Calculated properties

PBE+D3(BJ) run on SSeW in P-6m2, (0001) in-plane biaxial strain of +1.6% finished: mean atomic volume = 19.0 Å^3/atom
PBE+U run on Cu₂Fe₂Nb₂O₉ in P-3c1 finished: mean atomic volume = 11.4 Å^3/atom
MACE-MPA-0 (machine-learned potential) run on Al₂Ga₂GeO₈ in C2/m finished: mean atomic volume = 10.9 Å^3/atom
MEAM (force field) run on MnCoNi6 in Pmm2, +3% uniaxial strain along [001] finished: mean atomic volume = 11.3 Å^3/atom